DFT results

VFe5Al4 (P4/mmm) by r²SCAN → states at the Fermi level per eV per atom of its element (V 3d) 0.10, states at the Fermi level per eV per atom of its element (Fe 3d) 0.46, states at the Fermi level per eV per atom of its element (Al 3p) 0.078
La2Cu4GaSn3 (P-4m2) by r²SCAN → states at the Fermi level per eV per atom of its element (Sn 5p) 0.37